At the DFT (r2SCAN) level, the H_i defect in LiY2Mg10Si [P4/nmm, no. 129] shows a H–host binding energy for a single guest atom of 1.11 eV, a ΔV on adding one H atom of -1.7 Å³ and a change in the cell's net magnetic moment due to a single hydrogen interstitial of -0.68 μ_B. At the DFT (r2SCAN) level, Pt10Au3Zn3 [C2/m, no. 12] shows a computed bandgap energy of 0.00 eV. According to hybrid DFT (HSE06), MgNi2O3 [Immm, no. 71] has a heat of formation of -1.93 eV atom⁻¹. At the DFT (r2SCAN) level, full-Heusler LiPd2Si shows a bulk modulus B of 152 GPa. At the DFT (r2SCAN) level, a neutral Mn vacancy in Mn2Pd6B [Fm-3m] shows a net moment change per monovacancy (ΔM_vac) of -5.64 μ_B. According to DFT (r2SCAN), the neutral V_In defect in InZr2N2 [P4/nmm, no. 129] (at the In-rich extreme) has a formation enthalpy of 0.29 eV. At the DFT (r2SCAN) level, the (211) surface of CuMg2GaSe4 [I-42m] shows an E_surf of 0.58 J m⁻². At the DFT (r2SCAN) level, HfRuTe(110) [F-43m, no. 216] (remark: on (110), next to Hf and Ru) shows a r2SCAN dissociative adsorption energy of CH4 (adjacent fragments) of -0.41 eV. At the DFT (r2SCAN) level, HfTaN2 [P63/mmc, no. 194] shows a heat of formation of -1.47 eV atom⁻¹. According to r2SCAN+rVV10, Pt8Cu3Ag5 [R-3m, no. 166] has a volumetric mass density of 15.95 g/cm³, an E_compound − E_competing phases of 1 meV/atom, a cohesive energy Ec of 4.94 eV atom⁻¹ and a density of states at the Fermi energy of 0.38 per eV per atom. At the DFT (r2SCAN) level, Ge3Ir2Te3 [R-3, no. 148] shows a volumetric mass density of 8.96 g/cm³, an E_compound − E_competing phases of -45 meV/atom and a cohesive energy Ec of 4.48 eV atom⁻¹. According to r2SCAN+rVV10, ordered In0.5Al0.5P(110) [Pmc21, no. 26] has an E_surf of 0.87 J m⁻². According to r2SCAN+rVV10, Cu3Sb(10-10) [P63/mmc, no. 194] has an E_vac − EF of 4.73 eV. According to DFT (r2SCAN), the (211) surface of MnP-type ZrTe [Pnma] has an E_vac − EF of 3.58 eV. At the r2SCAN+rVV10 level, Pb21BiV6O28(PO4)7 [R3, no. 146] shows a heat of formation of -2.02 eV atom⁻¹. At the DFT (r2SCAN) level, SrTa2O6(110) [Pbcn, no. 60] shows an E_surf of 1.01 J m⁻². According to rev-vdW-DF2, BiSn5Se6 [P21/m, no. 11] has a heat of formation of -0.41 eV atom⁻¹. According to r2SCAN+U, Mg4CdV3F16 [Imm2, no. 44] has an average volume per atom of 12.0 Å^3/atom. According to DFT (r2SCAN), BeAl2O4(100) [Fd-3m, no. 227] (remark: may be polar) has an E_surf of 2.70 J m⁻². At the HSE06+D3 level, BaCaCuGaO3S [P4/nmm] shows a computed bandgap energy of 2.46 eV. At the hybrid DFT (HSE06) level, Ca8PbCu7F32 [Cmmm, no. 65] shows a volumetric mass density of 4.13 g/cm³ and an E_compound − E_competing phases of 22 meV/atom. At the a learned potential (on structures that it relaxed and DFT didn't) level, MgGe2O5 [Cmcm, no. 63] (ion: Cu, by: interstitial, directions: 1) shows a MLIP migration barrier of interstitial Cu along the lowest-energy path of 1.80 eV. According to DFT (r2SCAN), BaCaSi [P4/nmm, no. 129] has a heat of formation of -0.54 eV atom⁻¹. At the DFT (r2SCAN) level, CuAlTe2 [P-4m2, no. 115] shows a heat of formation of -0.42 eV atom⁻¹. At the r2SCAN+rVV10 level, Zr2Te3 [R-3, no. 148] shows an average volume per atom of 28.4 Å^3/atom. At the DFT (r2SCAN) level, Sm2GeSb(010) [Cmcm, no. 63] shows an E_surf of 0.58 J m⁻². According to DFT (r2SCAN), LaCo9Ge4 [I4/mcm, no. 140] has a bulk modulus B of 151 GPa. At the r2SCAN+U level, KV15F48 [P-1, no. 2] shows a shear modulus μ of 32 GPa and a tensile modulus of 69 GPa. At the r2SCAN+rVV10 level, Sn4As3 [R-3m, no. 166] shows a heat of formation of -0.09 eV atom⁻¹. At the r2SCAN+rVV10 level, SrPb2S3(130) [Immm, no. 71] shows an ionisation energy of 4.51 eV. At the DFT (r2SCAN) level, YMg5Ge [I4/mmm, no. 139] shows a volumetric mass density of 3.01 g/cm³, an E_compound − E_competing phases of 50 meV/atom, a cohesive energy Ec of 2.64 eV atom⁻¹ and a density of states at the Fermi energy of 0.51 per eV per atom. According to DFT (r2SCAN), MgPd2Pb(110) [Fm-3m, no. 225] has an E_vac − EF of 4.20 eV.